DFT results

We ran SCAN+rVV10 on AlInGa4Te3S3 (Cm) and found that its ΔHf is -0.55 eV per atom.
We ran BEEF-vdW on Sr4Pd2LiCuAs4 (Imm2) (remark: doubtful: it includes the strain energy of another functional's geometry) and found that its ΔHf is -0.93 eV per atom.
When BaSrSnBiO6 (F-43m, No. 216) is calculated with OFR2, the ΔHf is -2.06 eV per atom.
When Mg2Zn4S5Te (Cm, No. 8) is calculated with MACE-MPA-0 (machine-learned potential), the ΔHf is -0.90 eV per atom.
We ran r2SCAN on Ca2Cu2Ga (C2/c) and found that its ΔHf is -0.29 eV per atom.
We ran HSE06 on Zr4Cu4Si3GeAs4 (I-42m, No. 121) (remark: doubtful: it includes the strain energy of another functional's geometry) and found that its ΔHf is -0.73 eV per atom.
We ran PBEsol on CsPbIBr2 (Pmn2_1, No. 31) and found that its ΔHf is -1.35 eV per atom.
When ZnSnF6 (R-3) is calculated with HSE06 (remark: doubtful: it includes the strain energy of another functional's geometry), the ΔHf is -2.57 eV per atom.